Formula; Symmetry; System; Method; dNN(F–Zn) at q = +1 [Å]; F displacement from the ideal lattice site, charge state +1 [Å]; dNN(F–Zn) at q = -1 [Å]; F displacement from the ideal lattice site, charge state -1 [Å]
Zn4SeS3; P-43m; F on S's site, an ordered alloy; DD-RSH-CAM; 1.97; 0.57; 1.92; 1.20